Simulation summary

We ran HSE12 on substitutional nitrogen on the oxygen site (N<sub>O</sub>) in FrBe<sub>2</sub>BO<sub>3</sub>F<sub>2</sub> (#155) (1 in 12) (remark: doubtful) and found that its theoretical widest band gap in the vicinity of the Fermi level is 4.383 eV.
When Sc<sub>3</sub>CuZn<sub>2</sub>CdSi<sub>2</sub> (#38) is calculated with r2SCAN, the D<sub>calc</sub> is 5.396 g/cc, the average nearest-neighbor distance is 2.604 Å, the cell length a is 4.076 Å, the b-axis length is 11.30 Å, the unit cell dimension c is 6.652 Å and the mean interatomic distance between zinc and its 12 nearest neighbouring atoms is 2.855 Å.
When a (100) slab of Sc<sub>4</sub>CS<sub>3</sub> (#139) (12.6 Å film) is calculated with HISS, the electronic density of states near the Fermi level (within about 0.2 eV) is 0.345 states/eV per atom.
We ran r2SCAN on substitutional sulfur on the nitrogen site (S<sub>N</sub>) (site 5 of 6) in Hf<sub>3</sub>Zr<sub>2</sub>TaN<sub>6</sub> (#156) (1 in 24) and found that its cell length a is 3.138 Å, its unit cell dimension c is 16.60 Å, its ⟨d<sub>NN</sub>⟩ (dopant site, 6-fold coordination) is 2.423 Å and its atomic volume change ΔΩ/Ω<sub>0</sub> is 2.042 %.
When a neutral silicon antisite on the carbon site (Si<sub>C</sub>) (next to 1 Mo and 5 Ti) in Ti<sub>6</sub>Mo<sub>2</sub>SiC<sub>3</sub> (#5) (24-atom cell) is calculated with r2SCAN, the mean outward relaxation of the nearest neighbours around the defect is 0.269 Å and the displacement d<sub>max</sub> of the most displaced host atom is 0.496 Å.
We ran HSE06 on a (100) slab of La<sub>3</sub>Mn<sub>2</sub>N<sub>5</sub> (#71) (3.6 Å film) (remark: not the ground state) and found that its IP is 1.9 eV.
We ran BEEF-vdW on substitutional boron on the beryllium site (B<sub>Be</sub>) in Li<sub>2</sub>BeSiTe<sub>4</sub> (#82) (1 in 4) and found that its substitutional energy is 2.8 eV.
We ran r2SCAN on substitutional niobium on the rhodium site (Nb<sub>Rh</sub>) in VRh (#123) (1 in 16) and found that its substitutional energy is 1.1 eV.
We ran HSE03 on SrSeO<sub>4</sub> (#88) and found that its theoretical lowest direct bandgap is 5.676 eV.
When the (11-20) surface of MgHgZn2S4 (R3m) (9.8 Å film) is calculated with LDA, the conduction band minimum below the vacuum level is 4.0 eV.
We ran PBEsol on Lu2Ni2In (P4/mbm) and found that its volume is 18 Å³ per atom.
We ran HSE06+D3(BJ) on AlPSe<sub>3</sub> (#146) and found that its theoretical lowest direct bandgap is 1.688 eV and its hole eff. mass (directional harmonic avg.) is 0.534 mₑ.
We ran r2SCAN on La<sub>3</sub>Sc<sub>3</sub>As<sub>2</sub>S (#8) and found that its theoretical E<sub>gap</sub> is 0.0 eV.
We ran r2SCAN on substitutional indium on the zinc site (In<sub>Zn</sub>) (site 1 of 2) in BeZn<sub>3</sub>O<sub>4</sub> (#31) (1 in 12) and found that its theoretical widest band gap in the vicinity of the Fermi level is 1.842 eV and its theoretical electronic gap between occupied and empty levels is 0.000 eV.
When substitutional selenium on the sulfur site (Se<sub>S</sub>) (site 1 of 6) in Sb<sub>2</sub>S<sub>3</sub> (#2) (1 in 24) is calculated with PET-OMat-S+D3(BJ) (machine-learned potential) (remark: doubtful: it relaxed to a cell whose proportions differ from the given one's by over 8%), the substitutional energy is 0.3 eV.
When a neutral magnesium vacancy (V<sub>Mg</sub>) in CsMgAgSe<sub>2</sub> (#12) (30-atom cell) is calculated with r2SCAN, the mean outward relaxation of the nearest neighbours around the defect is -0.232 Å and the displacement d<sub>max</sub> of the most displaced host atom is 1.129 Å.